Within ωB97M-V/SMD//B3LYP-D4, the oxidation of the Si–Si bond in the silicon cluster model Si(SiH3)(OH)F-SiH3 by HO2⁻ in aqueous solution (1 M etchant, +3 explicit H2O, multi-step oxidation) (remark: this method missed its lab check; the change with temperature is unreliable) is found to have a Gibbs free energy barrier at 80 °C (largest rise from the reactants or any preceding minimum) of 42.7 kJ/mol and a log10 of the reaction rate per bond in 1/s from the Eyring equation at 80 °C with 1 M etchant of 6.5.

Within r²SCAN-D4/SMD//B3LYP-D4, hydrolytic cleavage of the silicon–nitrogen bond of the SiCN model compound Si(OH)3-NHSi(CH3)3 by H2O in an aqueous medium (pure water, 3 explicit water molecules added, via the associative pathway) (remark: this method missed its lab check; the change with temperature is unreliable; ωB97M-V's Si-N barriers are far below those from measured etch rates) is found to have a log10 of the pseudo-first-order Eyring rate constant per bond in s⁻¹ at 80 °C in pure water of 1.2 and a log10 of the pseudo-first-order Eyring rate constant per bond in s⁻¹ at 160 °C in pure water of 1.5.

Within ωB97M-V//ωB97X-D3(BJ), the gas-phase ion-pair formation e⁻ + CH2NMe2 → MeN=CH2⁺ + CH3⁻ + e⁻ (parent molecule: dimethylaminomethyl radical) (remark: not checked against measurements) is found to have a thermochemical reaction threshold ΔE(0 K) of 9.81 eV.

the gas-phase ion-pair formation e⁻ + MeNH2 → CH3⁺ + NH2⁻ + e⁻ (parent molecule: methylamine) was studied in B2GP-PLYP-D3(BJ)//ωB97X-D3(BJ) (remark: not checked against measurements), where its thermochemical reaction threshold ΔE(0 K) equals 12.59 eV.

CO2 on a distorted clean cubic TaN(100) surface (molecular adsorption, coverage 0.65 nm⁻²) was studied in r²SCAN+rVV10 (remark: the thin slab distorts; the surface is metastable, as it has a lower form; a bond of the surface opens), where its shortest C-Ta bond length between adsorbate and surface equals 2.27 angstrom, its shortest O-Ta bond length between adsorbate and surface equals 1.97 angstrom, its shortest C-N bond length between adsorbate and surface equals 1.41 angstrom and its largest change in C–O bond distance upon adsorption equals 0.213 angstrom.

Within r²SCAN with semicore states, an O atom (bonded to 2 Ga and 1 Zn at 1.84 to 2.01 Å) in amorphous In-Ga-Zn oxide (In:Ga:Zn = 1:4:1) (defect-free, quenched sample 2) (remark: such values missed their lab check; a learned potential made the glass) is found to have a ¹⁷O quadrupolar coupling constant C_Q of 5.34 MHz.

The reaction HCl(g) → HCl(surface, split or whole) on initially clean bixbyite Y2O3(111) after adsorption of 0.5 HCl/nm² (1.94 nm² supercell) was studied in rev-vdW-DF2//r²SCAN+rVV10 (remark: not checked against measurements), where its integral reaction energy at this coverage, averaged from zero coverage equals -3.20 eV.

Within ωB97M-V//ωB97X-D3(BJ), gaseous AlHMeCl (name: chlorohydrido(methyl)aluminium) is found to have an Al 3p weight in the excess-electron MO of the relaxed anion of 55 %, an Al 3s weight in the excess-electron MO of the relaxed anion of 19 %, a H 1s weight in the excess-electron MO of the relaxed anion of 7 %, a Cl 3p weight in the excess-electron MO of the relaxed anion of 6 %, a proportion of the added electron's orbital lying outside the occupied shells of the free atoms at the optimized anion geometry of 9 % and an rms radius of the added electron's orbital at the anion equilibrium geometry of 2.2 angstrom.

Within HSE06+rVV10 on r²SCAN+rVV10 geometries, one W atom on a free-standing graphene membrane with a N-substituted one-ring nanopore (6 C atoms missing, 6 rim atoms replaced by N) (remark: the same calculation in r2SCAN+rVV10 missed its lab check) is found to have a depth of the deepest binding site below the free-atom energy (positive if bound) of 5.62 eV and an energy of the lowest-energy site referenced to the adatom on the pristine sheet of -5.06 eV.

The reaction Mg-O + H2O → Mg-OH + H-O of one molecule with one Mg-O bond in CaMgSi2O6 (amorphous) (at one 1.97 Å bond picked as typical, with the attacked Mg bonded to 6 O, and the leaving O to 1 Si, 1 Mg and 1 Ca at angles of 101° and 129° to the bond, with the molecule beside it, before it reacts) was studied in r²SCAN+rVV10 (remark: a learned potential made the glass; other bonds change too), where its d(Mg–O) between the attacked and leaving atoms equals 1.96 angstrom, its Mg(attacked)–O(molecule) distance equals 5.84 angstrom, its distance between the O of the molecule and the transferred H equals 0.98 angstrom and its r(leaving O···transferred H) equals 4.21 angstrom.

Within r²SCAN, Ga on Ru's site at the I1 stacking fault on (0001) in Ru in P63/mmc (remark: not checked against measurements; the reference site may not be converged) is found to have a segregation energy at the site closest to the fault plane (negative = bound) of -0.310 eV.

Within ωB97M-V//PBE0-D3(BJ), the gas-phase reaction PH2(SiMe3) → PH + SiHMe3 (remark: not checked against measurements) is found to have a reaction enthalpy at 298 K of 249.3 kJ/mol, a ΔG (298 K, 1 bar) of 209 kJ/mol, a ΔG (500 K, 1 bar) of 181 kJ/mol and a ΔG (700 K, 1 bar) of 154 kJ/mol.

N solute atom at the [001] symmetric tilt Σ5 (210) grain boundary in face-centred cubic Ir (substitutional at an Ir site 1.0 Å from the GB plane, one solute per 0.83 nm²) was studied in r²SCAN (remark: this method missed its lab check; the solute relaxes over 1 Å off that site), where its segregation energy relative to an interstitial site in bulk Ir (negative = favorable segregation) equals -0.80 eV.

Interstitial C next to interstitial N in diamond cubic Si in Fd-3m (charge 0, Cs symmetry, atom: the defect's C, with 3 Si as neighbours) was studied in r²SCAN, where its largest eigenvalue of the on-site force-constant matrix (all other atoms held fixed) equals 44.8 eV/Å², its intermediate principal value of the onsite force-constant tensor Φ_ii (all other atoms clamped) equals 17.9 eV/Å² and its on-site force constant along the softest direction (all other atoms fixed) equals 4.41 eV/Å².

Within PBEsol ΔSCF on r²SCAN+rVV10 geometries, a surface Cu atom (bonded to 9 Cu, and to P of the adsorbate; 0.1 Å above the adsorbate-free surface's top heavy atom) beside intact adsorbed PH3 on pristine copper (111) substrate (surface concentration Γ = 1.14 nm⁻²) (remark: its lab check passed, but had no case like this) is found to have a Cu 2p3/2 binding energy (referenced to the Fermi level, calibrated to one measured line) of 933.17 eV and a ΔBE(Cu 2p3/2) vs. the substrate peak of 0.36 eV.

HN(CH3)2 adsorbed on Al-terminated Al3Ti(110) was studied in optB88-vdW//rev-vdW-DF2 (remark: the same calculation in rev-vdW-DF2 missed its lab check on binding energies), where its adsorption free energy in the harmonic approximation at 200 °C and 10 Pa equals 0.11 eV, its adsorption free energy in the harmonic approximation at 300 °C and 10 Pa equals 0.36 eV and its adsorption free energy in the harmonic approximation at 400 °C and 10 Pa equals 0.61 eV.